First-principles data

With DFT-HSE06, we obtain for hexagonal cadmium sulfide CdS (space group P6$_{3}$mc, #186) (at a pressure of 1.5 GPa) a calculated band gap E$_{g}$ of 2.27 eV. Experiment gives CdS (phase not stated) at ambient pressure a band gap of 2.4 eV (bulk macrocrystals).
Calculations on orthorhombic barium cadmium oxide BaCd$_{2}$O$_{3}$ (space group Immm, #71) with HISS+SOC yield a calculated band gap E$_{g}$ of 2.27 eV.
Calculations on hexagonal yttrium nitride YN (space group P6$_{3}$/mmc, #194) ([1$\bar{1}$00]–[11$\bar{2}$0] shear strain: +4.5%) with DFT-HSE06 yield a calculated band gap E$_{g}$ of 1.68 eV. In the lab, unstrained YN (Fm-3m) shows a band gap of 1.5 eV.
With DFT-HSE06, we obtain for wurtzite SiC ([11$\bar{2}$0]–[1$\bar{1}$00] shear strain: +1.2%) a calculated band gap E$_{g}$ of 3.19 eV. Measurements on unstrained SiC (2H, P63mc) find a band gap of 3.3 eV (298 K, indirect, approximate).
With DFT-PBEsol, we obtain for HfO2 (space group P42/nmc) (-2.4% biaxial strain in the (001) plane) a calculated band gap E$_{g}$ of 4.51 eV. Measurements on unstrained HfO2 (amorphous) find a band gap of 5.7 eV (electron energy loss spectroscopy).
Calculations on orthorhombic Zr-Pt compound ZrPt$_{2}$ (space group Immm, #71) (constrained to the NbPt$_{2}$ lattice) with HSEsol yield a calculated band gap E$_{g}$ of 0.00 eV.
With AM05, we obtain for monoclinic cadmium strontium tungsten oxide Cd$_{2}$SrWO$_{6}$ (space group C2/m, #12) a calculated band gap E$_{g}$ of 1.87 eV.
With r2SCAN-L, we obtain for tetragonal hafnium nickel silicide HfNi$_{2}$Si$_{2}$ (space group I4/mmm, #139) a calculated band gap E$_{g}$ of 0.00 eV.
Calculations on tetragonal zirconium palladium phosphide Zr$_{3}$Pd$_{4}$P$_{4}$ (space group I$\bar{4}$2m, #121) with DFT-PBEsol yield a calculated band gap E$_{g}$ of 0.00 eV.
Calculations on tetragonal strontium indium aluminum telluride SrInAlTe$_{4}$ (space group P4/nbm, #125) (constrained to the BaInAlTe$_{4}$ lattice) with DFT (LDA) yield a calculated band gap E$_{g}$ of 0.80 eV.
Calculations on orthorhombic calcium lead selenide CaPb$_{3}$Se$_{4}$ (space group Cmmm, #65) with DD-RSH-CAM+SOC yield a calculated band gap E$_{g}$ of 0.31 eV.
With DFT-HSE06, we obtain for trigonal lithium mercury bismuth fluoride LiHgBiF$_{6}$ (space group P3, #143) (uniaxial strain ε = -0.5% along [0001]) a calculated band gap E$_{g}$ of 4.73 eV.
With DFT (LDA), we obtain for ZrSe2Br2 (space group C2/m) a calculated band gap E$_{g}$ of 1.08 eV.
Calculations on tetragonal cesium sodium telluride CsNaTe (space group P4/nmm, #129) with B1WC yield a calculated band gap E$_{g}$ of 2.87 eV.
Calculations on Ba2GaO3Cl (space group P4/nmm) with DFT-HSE06 yield a calculated band gap E$_{g}$ of 3.39 eV.
Calculations on tetragonal Na$_{2}$SrAsF (space group P4/mmm, #123) with DFT-HSE06 yield a calculated band gap E$_{g}$ of 1.24 eV.